First-principles data

r2SCAN+rVV10 predicts that the etch step Cl2(g) → Cl (on a further Si) + Cl (on the site's own Si and its neighbour H), with the surface's Si-H (the named bond) parted (the first reaction of Cl2 near the Si-H end group's bond of (*Si)(*SiH)2SiH) on H/Si(110) at a coverage of one H on every top-layer Si atom (1.25 nm² surface cell) has a zero-point correction to the activation barrier (from the adsorbed state) of -0.04 eV, a zero-point correction to the transition-state energy (relative to the separated reactants) of -0.04 eV, a zero-point correction to the adsorption energy before reaction of 0 eV and a zero-point correction to the reaction energy (from the separated reactants to the product) of 0.01 eV.

r2SCAN+rVV10 predicts that the reaction O-MoCl4* + H2S → O-MoCl3(SH)* + HCl (co-reactant's ligand exchange; following O-H* + MoCl5 → O-MoCl4* + HCl; the grafted Mo is bonded to one O of the surface) on α-cristobalite SiO2(101) with 4.9 Q3 silanols (single Si-OH) per nm² (1.63 nm² surface cell) has a zero-point correction to the activation barrier (from the adsorbed state) of -0.04 eV, a zero-point correction to the transition-state energy (relative to the separated reactants) of 0.06 eV, a zero-point correction to the adsorption energy before reaction of 0.10 eV and a zero-point correction to the reaction energy (from the separated reactants to the separated products) of 0.01 eV.